DFT results

[r2SCAN+U+rVV10] K3Mn2Cl7 in I4/mmm: minimum Mn–Cl interatomic distance = 2.47 Å, minimum K–Cl interatomic distance = 3.06 Å
[r2SCAN+rVV10] Rb2CuCl3 in Pnma: minimum Cu–Cl interatomic distance = 2.32 Å, minimum Rb–Cl interatomic distance = 3.23 Å
[r²SCAN] ordered MgSe0.5S0.5 in P-4m2, no. 115: minimum Mg–S interatomic distance = 2.47 Å, minimum Mg–Se interatomic distance = 2.56 Å
[r²SCAN] YBi12O20 in I23: minimum Bi–O interatomic distance = 2.06 Å, minimum Y–O interatomic distance = 2.18 Å
[r²SCAN] Sr3RuO6 in P1, no. 1: minimum Ru–O interatomic distance = 1.79 Å, minimum Sr–O interatomic distance = 2.31 Å
[r2SCAN+rVV10] PtP2S6 in C2, no. 5: minimum P–S interatomic distance = 2.03 Å, minimum Pt–S interatomic distance = 2.42 Å
[r²SCAN] beryllium ammonium phosphate in Pna21, no. 33: minimum N–H interatomic distance = 1.02 Å, minimum P–O interatomic distance = 1.52 Å, minimum Be–O interatomic distance = 1.61 Å
[r²SCAN] Y4Zr3O12 in P-1, no. 2: minimum Zr–O interatomic distance = 2.06 Å, minimum Y–O interatomic distance = 2.21 Å
[r²SCAN] Zn2Ga2O5 in R3m, no. 160: minimum Ga–O interatomic distance = 1.83 Å, minimum Zn–O interatomic distance = 1.96 Å
[r²SCAN] Ba2AgSbO6 in I4/m, no. 87: minimum Sb–O interatomic distance = 1.94 Å, minimum Ag–O interatomic distance = 2.03 Å, minimum Ba–O interatomic distance = 2.80 Å
[r²SCAN] murashkoite (iron(III) phosphide): minimum Fe–P interatomic distance = 2.22 Å
[r²SCAN] Ti2Bi in I4/mmm: smallest titanium–titanium separation d_min = 2.82 Å, minimum Ti–Bi interatomic distance = 2.99 Å
[r²SCAN] InGaAl2O6 in C2/c, no. 15: minimum Al–O interatomic distance = 1.76 Å, minimum Ga–O interatomic distance = 1.83 Å, minimum In–O interatomic distance = 2.21 Å
[r²SCAN] Ir3Cu in R-3m, no. 166: minimum Ir–Cu interatomic distance = 2.63 Å, smallest iridium–iridium separation d_min = 2.70 Å
[r2SCAN+rVV10] Cs2CeI2Br4 in I4/mmm, no. 139: minimum Ce–Br interatomic distance = 2.77 Å, minimum Ce–I interatomic distance = 3.01 Å, minimum Cs–Br interatomic distance = 4.00 Å
[r2SCAN+rVV10] cotunnite (PbCl2) in Pnma: minimum Pb–Cl interatomic distance = 2.86 Å